- eta6-Cu5Sn4 (C2): r2SCAN N(EF) including spin-orbit coupling 0.32 per eV per atom
- monoclinic Na₃Sr₂PdO₆ (C2/m): r2SCAN net magnetic moment μ 0.08 μB per atom
- monoclinic K₃Dy₂ErO₆ (C2/m): r2SCAN electron effective mass at 15° from the normal to the ab plane 0.66 mₑ, electron effective mass perpendicular to that direction 0.67 mₑ
- tetragonal Y₅SnSe₄ (I4/m): r2SCAN+rVV10 centroid of the occupied Se 4p PDOS (EF = 0) -5.10 eV
- triclinic BiNbF₁₀ (P1̄): r2SCAN+rVV10 bulk elastic modulus 16 GPa
- orthorhombic FeSb(P₂O₇)₂ (Pna2₁): HSE06 largest magnitude of the magnetisation integrated over one Fe-centred atomic sphere 4.13 μ_B
- tetragonal Cs₂NiH₄ (I4/mmm): HSE06 calculated band-gap energy 2.73 eV
- monoclinic Rb₃Tm₂BiTe₆ (C2/m): r2SCAN+rVV10 electron effective mass at 8° from the normal to the ab plane 0.64 mₑ, electron m* (∥ b) 1.1 mₑ, electron m* at 8° relative to the a axis 1.1 mₑ
- Rb2UTe4 (I4/mmm): r2SCAN+rVV10 net magnetic moment μ 0.00 μB per atom
- monoclinic K₃Y₂PuO₆ (C2/m): r2SCAN shifted to the HSE06 gap static refractive index n(0) 1.85, ion-clamped dielectric constant 3.44, real refractive index (589 nm) 1.90, long-wavelength birefringence 0.111, optical anisotropy Δn (589 nm) 0.131, Abbe's number 20
- orthorhombic VCo₂B₄ (Immm): r2SCAN CIE L* 79, CIELAB a* 1, colour coordinate b* 9, CIE 1976 a,b chroma 9
- tetragonal SrEu₂SbBr₃ (P4/mmm): r2SCAN+rVV10 Fermi-level DOS projected onto Sr 4d orbitals (per eV per Sr atom) 0.003, Fermi-level DOS projected onto Eu 5d orbitals (per eV per Eu atom) 0.005, Fermi-level DOS projected onto Eu 4f orbitals (per eV per Eu atom) 0.044, Fermi-level DOS projected onto Sb 5s orbitals (per eV per Sb atom) 0.00, Fermi-level DOS projected onto Sb 5p orbitals (per eV per Sb atom) 0.009, Fermi-level DOS projected onto Br 4p orbitals (per eV per Br atom) 0.001